Formula & Space group & Case & Theory & Remark & Result \\
\hline
BiSbSeTe2 & - & sheet & DFT-PBE & doubtful & ionisation energy 5.07 eV \\
MgPt₂ & Fd3̄m & on the lattice of NaPt2 & revPBE & doubtful & electronic density of states near the Fermi level (within about 0.2 eV) 0.701 states/eV per atom \\
In₂Al₃N₂As₃ & R3m & at 2 GPa & DFT-PBEsol & - & volume 19.0 Å3/atom \\
In₂GaAlN₄ & Pmm2 & - & DFT-HSE06 & - & calculated energy band gap 1.46 eV \\
Cd₃Hg₃Se₂Te₄ & P3m1 & - & Stillinger-Weber (force field) & - & lowest zone-centre optic mode frequency (negative when imaginary) 22.73 1/cm \\
NbSn₂S₃Se₃ & P3m1 & - & PBE+D3(BJ) & - & calculated density 5.468 g/cm3; nearest-neighbor distance averaged over all atoms 2.604 Å; cell parameter a 3.626 Å; unit cell dimension c 17.69 Å; average Nb-site bond length (6 nearest neighbors) 2.631 Å \\
RbLaS₂ & R3̄m & -1.2% biaxial strain in the (10-10) plane & DFT-PBEsol & - & static dielectric constant ε_0 12.3 \\
Ta₃Ir₂Co₆Al & Cm & at 3 GPa & vdW-DF-C09 & - & electronic density of states near the Fermi level (within about 0.4 eV) 1.107 states/eV per atom \\
MgCu2 & I4/mmm & -1.5% uniaxial strain along [100] & PW91 & - & electronic density of states near the Fermi level (within about 0.2 eV) 0.318 states/eV per atom; mean Fermi velocity ⟨v_F⟩ 10.45 10⁵ m/s \\
CoPt₂NiSi₄ & Pm & -3% uniaxial strain along [001] & DFT-PBE & - & electronic density of states near the Fermi level (within about 0.2 eV) 0.273 states/eV per atom; E_strain 7.927 meV atom⁻¹; longitudinal stress in uniaxial tension (+) or compression (−) -6.020 GPa \\
Ga₂AlAs₃ & I4̄m2 & +3% biaxial strain in the (001) plane & GFN1-xTB (tight binding) & - & E_strain 9.208 meV atom⁻¹; average of the two in-plane principal stresses (tension taken as positive) 2.018 GPa \\
HfTi3O8 & P2 & +3% biaxial strain in the (001) plane, other dimensions held & GFN1-xTB (tight binding) & doubtful & electron effective mass m* 4.22 m₀ \\